Calculated properties

With HSE06 ΔSCF on r²SCAN geometries, we obtain for an In atom (with a share of the trapped electrons; neighbours O at 2.08, 2.25, 2.28, 2.28 and 2.29 Å; nearest metal In at 3.01 Å; 2.08 Å from the defect) at an O vacancy (charge 0; the missing O was bonded to 3 In and 1 Ga; nearest metals In at 2.0 Å, In at 2.1 Å, In at 2.1 Å, Ga at 2.3 Å and Ga at 4.0 Å) in amorphous In-Ga-O with In:Ga = 2:1 (remark: not checked against measurements; a learned potential made the glass; it may ionize in a larger cell) a ΔEB(In 3d) with respect to the pristine-film In average of -0.64 eV.